Calculated properties

formula; symmetry; functional; result; expt.
cubic ordered Mg₀.₇₅Hg₀.₂₅Se; P-43m; HSE06; "theoretical least direct gap 2.33 eV; theoretical band gap with spin-orbit coupling 2.20 eV"; -
rhombohedral Rb₃Cd₇TlIn₃Sb₁₃; R3m; HSE06; theoretical least direct gap 0.97 eV; -
TiO2; R3; r²SCANh; "theoretical least direct gap 3.57 eV; density 4.76 g/cm³"; "TiO2 (anatase, I41/amd): smallest direct gap 3.5 eV; TiO2 (phase not stated): density 4.3 g/cm³"
rhombohedral magnesium polonide; R-3m; r2SCAN; theoretical least direct gap 1.01 eV; -